According to HSE06 ΔSCF on r2SCAN+rVV10 geometries, an N atom (in a molecule with no bond to the surface; bonded to H and 2 C; donating an H bond to O) of intact adsorbed pyrrole on α-cristobalite SiO2(101) with 4.9 single silanols per nm² (coverage 0.61 per nm²) (remark: not checked against measurements) has a core-level N 1s binding-energy shift (relative to N bonded to H and 2 C in gaseous pyrrole) of -0.45 eV.